Calculations on Zn-Ge codoped zincblende GaN with 8.33% and 8.33% of the cations replaced, respectively (stress-free, Ga40Zn4Ge4N48 SQS supercell, one configuration) with r2SCAN (remark: not checked against measurements) yield an energy difference from the wurtzite phase, E − E_wurtzite of -6.9 meV per formula unit.
Calculations on a surface O atom (bonded to H and Si, and to Al of the adsorbate; donating an H bond to O; level with the adsorbate-free surface's top heavy atom) beside the adsorbed product of the step O-H* + AlMe3 → O-AlMe2* + CH4 on α-quartz SiO2(10-10) with 7.6 vicinal OH/nm² (adsorbed at an areal density of 0.76/nm²) with HSE06 ΔSCF on r2SCAN+rVV10 geometries (remark: its lab check passed, but had no case like this; the product may have lower forms) yield an O 1s BE (vs. E_vac of the adsorbate-free surface, one-point calibration to experiment) of 539.25 eV and a ΔE_B(O 1s) relative to the substrate line of 1.16 eV.
Calculations on *HCOOH → *COOH + *H on Rh(111) predosed with fluorine to 9.9 atoms nm⁻² (in-plane cell area 1.01 nm²) with harmonic transition-state theory on RPBE//rev-vdW-DF2 (remark: the barrier may be too high, as the path starts above the reactants' lowest state) yield a 200 °C forward rate constant, log10(k/s⁻¹) of -0.3, a 300 °C forward rate constant, log10(k/s⁻¹) of 1.9, a 400 °C forward rate constant, log10(k/s⁻¹) of 3.4 and a log10 of the site-normalized backward rate constant in s⁻¹ at unit coverages, 300 °C of 5.6.
Calculations on the (La_Zr–V_O) defect complex in monoclinic zirconia in P2_1/c (charge -1, on the O site with 3 Zr at 2.05 to 2.16 Å, atom: O with 2 Zr at 1.99 to 2.10 Å and 1 La at 2.25 Å, 2.3 Å from the defect) with HSE06 ΔSCF on r2SCAN geometries (remark: such values missed their lab check) yield an oxygen 1s core-electron binding energy minus its value at the same site in the defect-free lattice of -0.54 eV and an O 1s BE shift referenced to the mean over O sites in the pristine host of -0.79 eV.
Calculations on CdTe:Sb (F-43m, N_Sb = 4.5×10²⁰ cm⁻³, 3.12% of Te sites) (periodically repeated neutral impurity, at the pure host's r2SCAN+rVV10 lattice constants, SOC not included) with TASK on r2SCAN geometries (remark: not checked against measurements; the mass is rough, as the band is strongly mixed) yield a Fermi-surface band velocity as a fraction of the undoped band's, corrected for folding by the dopant superlattice of 0.98.
Calculations on N at the Ta-terminated Cu(111)/B1-TaN(111) coincidence interface (A = 0.72 nm² per solute, coincidence lattice of 13:9 surface meshes, azimuthal rotation 13.9°, TaN strained by -2.3% and -2.3%) with PBEsol (remark: the same calculation in r2SCAN missed its lab check; an idealized interface, with no sites tried inside the TaN; the partner has distorted; the conductor would break within itself first) yield a ΔW_sep per solute atom (Rice-Wang), solute on the TaN fracture surface, negative for embrittlement of -2.09 eV.
With ωB97M-V/SMD//B3LYP-D4, we obtain for SiF2NH(SiH2NH) ring (cluster model of silicon nitride) + F⁻ in water, cleavage of the Si-N bond of SiF2-NH (3 additional explicit H₂O, etchant at 1 mol L⁻¹, associative reaction path) (remark: this method missed its lab check) a relative electronic energy of the product complex (separated reactants set to zero) of -198.3 kJ mol⁻¹.
With HSE06, we obtain for substitutional Ni on the S site in freestanding 1T-SnS2 monolayer (remark: the same atoms are lower as another defect; a hybrid suits the metal reservoir poorly; a lower bound, as the guest's own compounds aren't counted; not checked against measurements) a ΔE_f, neutral charge state, Sn-rich, Ni supplied by fcc Ni of 1.83 eV and a ΔE_f, neutral charge state, S-rich, Ni supplied by fcc Ni of 2.51 eV.
Calculations on an O atom (bonded to 1 In and 3 Ga; 3.56 Å from the defect) at an O vacancy holding one H (charge -1; as H on metal; the missing O was bonded to 3 In and 1 Ga; nearest metals Ga at 1.8 Å, In at 2.2 Å, In at 2.4 Å, In at 2.7 Å and Ga at 2.8 Å) in amorphous In-Ga-O with In:Ga = 1:2 with LAK on r2SCAN geometries (remark: such values missed their lab check; a learned potential made the glass; metals trap two of the electrons, and in HSE06 such forms are almost never as stable as charge +1; includes a lasting rearrangement of the glass) yield a C_Q(¹⁷O) of -3.00 MHz.
Calculations on an adlayer of atomic Ni on Ni/Si-terminated NiSi(010) (axes b < a < c) (in-plane cell area 1.16 nm²) with optB88-vdW//rev-vdW-DF2 (remark: not checked against measurements; the surface itself rearranges; lies above a mixture of thinner and denser layers in rev-vdW-DF2; may be far too high, as forms that rebuild the surface were set aside) yield a mean formation energy per adsorbate at 13.9 per nm², against Ni(s) of -0.08 eV.
With rev-vdW-DF2, we obtain for an isolated Fe atom on pristine W2N(001) (tetragonal, prototype β-Mo2N) (remark: the same calculation in r2SCAN+rVV10 missed its lab check on metal adatoms; the adatom is metastable, as it's lower once it enters or rearranges the surface; the surface is metastable, as it has a lower form) an E_ads (vs. isolated atom, negative = bound) of -4.285 eV.
Calculations on the 14 non-hydroxyl O atoms (those within 4 Å of the defect) at interstitial H (charge -1; as a hydroxyl; nearest metals Ga at 2.4 Å, Zn at 2.5 Å, Zn at 2.5 Å, Ga at 2.6 Å and Ga at 2.7 Å) in amorphous Ga-Zn-O with Ga:Zn = 5:1 with r2SCAN (remark: not checked against measurements; a learned potential made the glass; metals trap two of the electrons; includes a lasting rearrangement of the glass; without the cell's charged background, about 0.2 eV higher per unit of positive charge) yield an average initial-state O 1s core-level binding energy shift relative to the same atoms in the defect-free structure of 0.04 eV.
With TASK on r2SCAN geometries, we obtain for cubic SrTiO3 (Pm-3m) doped with Y on 12.5% of the Sr sites (2.1×10²¹ cm⁻³) (neutral dopants in a periodic supercell, undoped r2SCAN lattice parameters, without SOC) (remark: the same calculation in HSE06 missed its lab check; forms that distort the whole host were lower) a theoretical energy gap change due to doping, between the band edges of host character of 0.234 eV.
With HSE06, we obtain for the (Ca_Ga–Li_Ga) defect complex in β-gallium oxide (ground-state configuration in each charge state) (remark: not checked against measurements) a relaxation volume of the defect with charge 0 of 14.4 Å3.
With r2SCAN molecular dynamics, we obtain for the recoil ejection of AlF from the surface of pristine Al(111) after an uptake of 3.6 F atoms nm⁻² (kick along the outward normal to the group AlF as a whole with ligands that it shared with its neighbours, which has 8 Al-Al and 1 F-Al bonds to the surface and whose Al lies 3.72 Å below the highest atom, 0.83 nm² cell at 0 K) (remark: not checked against measurements) an estimated outward translational kinetic energy of emitted AlF far from the surface, given a recoil of 4.942 eV of 0.12 eV, an estimated outward translational kinetic energy of emitted AlF far from the surface, given a recoil of 5.215 eV of 0.37 eV and an estimated outward translational kinetic energy of emitted AlF far from the surface, given a recoil of 5.655 eV of 0.77 eV.
Calculations on a single Zr adatom at a B step (with a triangular microfacet) of Pd(111) with transition-state theory on PBEsol (remark: the same calculation in r2SCAN+rVV10 missed its lab check on barriers; the adatom is metastable, as it's lower once it enters or rearranges the surface; the program warned about an electronic state) yield a hop frequency per pathway along the bottom of the step at 25 °C of 520000 s⁻¹, a hop frequency per pathway along the bottom of the step at 100 °C of 1.1e+07 s⁻¹, a hop frequency per pathway along the bottom of the step at 250 °C of 3.5e+08 s⁻¹ and a hop frequency per pathway along the bottom of the step at 400 °C of 2.4e+09 s⁻¹.
Calculations on In(C6H5N3)2(H2O)4³⁺ (aq) (octahedral, singlet, ligand bound by 2 ring N, protonated at ring N ×2; ligand, in any protonation state: benzotriazole) with ωB97M-V/SMD//B3LYP-D4 with no outer waters yield an IAO partial charge of In of 1.61 e, a mean intrinsic atomic orbital charge per benzotriazole ligand of 0.31 e, a mean IAO fragment charge per aquo ligand of 0.19 e and a q_IAO(most positive H) of 0.447 e.
With r2SCAN, we obtain for the (Mg_Hf–H_i) defect complex in baddeleyite-type hafnium oxide (spin magnetic moments of 1 and 0 μB in charge states -2 and -3, respectively, metastable in charge state -2) (remark: one charge is never the lowest (negative U); the pair isn't bound at some charges; one vibration describes it poorly; from an extrapolated curve; such barriers missed their lab check, and real ones can be far lower) an electron capture barrier from Marcus theory (initial charge state -2) of 0.01 eV.
With harmonic transition-state theory on r2SCAN+rVV10//rev-vdW-DF2, we obtain for the reaction Ru(dmbd)(CO)3* → Ru(dmbd)(CO)2* + CO* on Al-terminated RuAl(100) precovered with 1.2 dmbd per nm² (1.61 nm² cell, dmbd: 2,3-dimethylbutadiene) (remark: the same calculation in rev-vdW-DF2 missed its lab check on clean surfaces' barriers; the barrier may be far too high, as the path may not begin at the reactant's lowest pose; the saddle has no imaginary mode on a rigid slab; any barrier to entering the layer is left out; may be too fast, as any rise to the separated fragments isn't counted) a decadic logarithm of the reactive sticking coefficient at 300 °C in the absence of blocking by the layer of -4.4.
Calculations on CH2N adsorbed on Al/Cu-terminated η2-CuAl (001) (b < c < a axis convention) with r2SCAN+rVV10//rev-vdW-DF2 (remark: the same calculation in rev-vdW-DF2 missed its lab check) yield a formation energy relative to CH4(g), NH3(g) and H2(g) of 1.32 eV.
Calculations on the reaction Co(tmeda)Cl2(g) + 3 SiH3N(CH3)2(g) → CoSi2(s) + tmeda(g) + 3 HN(CH3)2(g) + SiCl2(g) + 3 H2(g) (tmeda: tetramethylethylenediamine) with r2SCAN+rVV10//rev-vdW-DF2 (remark: this method missed its lab check, putting depositions too far uphill) yield an electronic energy of reaction of 0.72 eV, a Gibbs free energy change at 200 °C for gaseous reactants and products each at 1 bar of -1.62 eV, a Gibbs free energy change at 300 °C for gaseous reactants and products each at 1 bar of -2.10 eV and a Gibbs free energy change at 400 °C for gaseous reactants and products each at 1 bar of -2.57 eV.
With LAK on r2SCAN geometries, we obtain for an O atom (bonded to 1 In, 1 Ga and 1 Zn; 3.47 Å from the defect) at an O vacancy (charge +2; the missing O was bonded to 1 In and 3 Zn; nearest metals Zn at 2.2 Å, Zn at 2.2 Å, Zn at 2.3 Å, In at 2.4 Å and Zn at 3.0 Å) in amorphous In-Ga-Zn oxide (In:Ga:Zn = 1:3:6) (remark: such values missed their lab check; a learned potential made the glass; includes a lasting rearrangement of the glass) a C_Q(¹⁷O) of 2.82 MHz.
With DD-r2SCAN, we obtain for Mg_Ti in rutile titanium dioxide in P4_2/mnm (spin magnetic moments of 0 and 1 μB in charge states 0 and -1, respectively, metastable in charge state -1) (remark: the same atoms are lower as another defect; one charge is never the lowest (negative U); depends on the cell's size; the host also self-traps holes; such barriers missed their lab check, and real ones can be far lower) a hole capture barrier E_b (classical, CCD, initial charge state q = -1) of 1.32 eV.
With r2SCAN with HSE06 band edges + a polaron self-interaction correction, we obtain for Ca_Al in yttrium aluminum garnet (YAG) (16a site, CN = 6 (O), d_avg = 1.92 Å) (remark: a charge may not be stable; such peaks were too low in GaN; this method missed its lab check on levels) a PL band maximum ħω_max for radiative capture of a CBM electron in charge state 0 of 3.66 eV.